We ran DFT (r2SCAN) on Ba₃Ti₂O₇ [Fmm2, #42] (-0.75% uniaxial strain along [010]) and found that its volume per atom is 14.4 Å³/atom.
We ran DFT (LDA) on PbS2 [Fd-3m] and found that its volume per atom is 24.1 Å³/atom.
We ran PET-OMAD-S (machine-learned potential) on BaSrAu4Ag2Zn4 [C2/m] (at 3 GPa) and found that its volume per atom is 19.8 Å³/atom.
We ran PET-OMat-S+D3(BJ) (machine-learned potential) on MgBiSbF12 [P1] (+1.5% biaxial strain in the (001) plane) and found that its volume per atom is 14.5 Å³/atom.